Computed values

unpassivated clean GaN(10-10) surface, reaction AlCl3(g) → AlCl2* + Cl* (dissociative adsorption; AlCl2 goes to the N atom and Cl to the Ga atom) at two top atoms that face each other across a trough (bare Ga and bare N), 1.32 nm² surface cell by r2SCAN+rVV10 => d_Al-N (new bond, final state) 1.93 angstrom, d_Cl-Ga (new bond, final state) 2.55 angstrom
α-cristobalite SiO2(101) surface with 4.9 single silanol groups/nm², reaction O-AlEt2* + N2H4 → O-AlEt(NHNH2)* + C2H6 (co-reactant's ligand exchange; following O-H* + AlEt3 → O-AlEt2* + C2H6; the grafted Al is bonded to one O and one OH of the surface), 1.63 nm² supercell by r2SCAN+rVV10 => d_Al–N (newly formed bond, final state) 1.81 angstrom, d_H–O (newly formed bond, final state) 0.98 angstrom